Simulation summary

At the GAM level, SrCaPd2Ag2 (Imm2, #44) shows a N(E) within ~0.4 eV of EF of 0.366 states/eV per atom and a formation energy referenced to the Imma phases of CaPdAg and SrPdAg of 1.631 meV per atom. At the r2SCAN level, Ti12Zn3Sn (Im-3m) shows a N(E) within ~0.4 eV of EF of 1.109 states/eV per atom and a formation energy referenced to the Pm-3m phases of Ti3Sn and Ti3Zn of -2.888 meV per atom. According to SCAN+rVV10, a Ti substitutional on Ta (site 2 of 2) in HfTaNbC3 (P4mm, #99) (1 out of 8) has a N(E) within ~0.4 eV of EF of 0.285 states/eV per atom. At the HSE06 level, neutral antisite Ga on the In sublattice in Ti2Pd2InGa (P-6m2, #187) (36 atoms per supercell) shows a N(E) within ~0.4 eV of EF of 0.506 states/eV per atom. At the r2SCAN level, HfIr4Al3 (P4/mmm, #123) shows a N(E) within ~0.4 eV of EF of 0.261 states/eV per atom. According to HISS, neutral antisite Ru on the La sublattice in LaYRu2Zn (Imm2, #44) (30 atoms per supercell) has a N(E) within ~0.4 eV of EF of 0.469 states/eV per atom. At the HSEsol level, a neutral Ge vacancy defect (5-fold site) in Sr2Ag4SnGe3 (P-4m2, #115) (30 atoms per supercell) shows a N(E) within ~0.4 eV of EF of 0.372 states/eV per atom. At the PBEsol level, Ba3Mn2CoO9 (R3m, #160) shows a N(E) within ~0.4 eV of EF of 0.398 states/eV per atom, an electron spin polarization in an energy window around EF of -39.66 % and a highest spin moment of any atom of 2.307 μB. At the HISS level, a Mn substitutional on Zr (6-fold site) in Zr3AlC2 MAX phase (P63/mmc, #194) (1 out of 18) shows a N(E) within ~0.4 eV of EF of 0.213 states/eV per atom. According to r2SCAN, a neutral Mn vacancy defect in MnFeSi2 (P21, #4) (32 atoms per supercell) has a N(E) within ~0.4 eV of EF of 0.456 states/eV per atom, an electron spin polarization in an energy window around EF of -41.56 %, a net spin magnetic moment per cell of 22.08 μB and a highest spin moment of any atom of 2.463 μB. At the PBEsol level, a Bi substitutional on Ge (site 3 of 4) in W5Ge4Si6 (I4mm, #107) (25% Bi doping) shows a N(E) within ~0.4 eV of EF of 0.407 states/eV per atom. According to BEEF-vdW, TaZn3 (P4/mmm, #123) has a N(E) within ~0.4 eV of EF of 0.263 states/eV per atom. According to r2SCAN, Mg2Ti3AlS8 (R-3m, #166) has a N(E) within ~0.4 eV of EF of 0.400 states/eV per atom, an electron spin polarization in an energy window around EF of 95.23 % and a highest spin moment of any atom of 0.841 μB. At the r2SCAN level, a Ga substitutional on Al in Ti2Cu3Al (P63/mmc, #194) (1 out of 6) shows a N(E) within ~0.4 eV of EF of 0.627 states/eV per atom, an electron spin polarization in an energy window around EF of 14.43 %, a net spin magnetic moment per cell of 18.03 μB and a highest spin moment of any atom of 1.200 μB. At the PBEsol level, As substituting for Nb in Nb3Au (Pm-3n) (1 in 24) shows a N(E) within ~0.4 eV of EF of 1.059 states/eV per atom. At the rVV10 level, a Ti substitutional on Bi (site 1 of 2) in Bi3Se4 (R-3m, #166) (1 out of 12) shows a N(E) within ~0.4 eV of EF of 0.545 states/eV per atom, an electron spin polarization in an energy window around EF of 20.78 %, a net spin magnetic moment per cell of 1.466 μB and a highest spin moment of any atom of 1.093 μB.